Calculated properties

formula	space group	system	functional	result
BiInSb2Te6	#8	bromine on the tellurium site (site 3 of 6), site fraction 1/18	r2SCAN+D3(BJ)	lattice constant a 7.474 Å; lattice constant b 4.320 Å; lattice constant c 20.47 Å; mean distance from the doped site to its 3 nearest neighbours 3.094 Å; change in volume per atom -0.521 %
Hf2TaS4Se2	#12	nanosheet, thickness of 2 layers	SCAN+rVV10	density of states within about 0.2 eV of the Fermi level 0.330 states/eV per atom
In3GaTeSe2S	#10	-	r2SCAN+D3(BJ)	mean electron effective mass 0.15 electron masses
Mg3BN3	P63/mmc	-	GAM	computed widest gap near the Fermi level 1.603 eV; computed gap between filled and empty levels 1.603 eV